Ag3NbS4 (No. 215), Zn_Ag, 1 of 12 replaced by WC (remark: doubtful) -> net spin magnetic moment per cell 0.156 Bohr magnetons, highest spin magnetic moment among all atomic sites 0.053 Bohr magnetons
4H-ZnS (P63mc), B substituting for Zn (site 2 of 2), 1 in 16 by PBEsol (remark: doubtful: the moment doesn't fit the electron count, so bands are partly filled on this k-mesh) -> net spin magnetic moment per cell 0.667 Bohr magnetons, highest spin magnetic moment among all atomic sites 0.108 Bohr magnetons